DFT results

According to r2SCAN+rVV10, TeO3 [C2/m] has a constant-volume specific heat (Cv, 298 K) of 0.394 J/g·K. At the r2SCAN level, KIn(CO3)2 [R-3] (at 300 K) shows a frequency at which the normalised accumulated lattice thermal conductivity for 100 nm crystallites reaches 50% of 65 1/cm and a frequency at which the normalised accumulated lattice thermal conductivity for 100 nm crystallites reaches 90% of 147 1/cm.